First-principles data

Q: What does DD-r2SCAN give for aluminum-site beryllium complexed with an aluminum vacancy in 2H-AlN (spin magnetic moments of 1 and 0 μB in charge states +1 and 0, respectively, metastable in charge state +1) (remark: the same atoms are lower as another defect; may be a broken-symmetry spin state; the spin is unsure; such values missed their lab check)?
A: The PL FWHM (0 K, electron capture, initial charge +1) is 0.49 eV.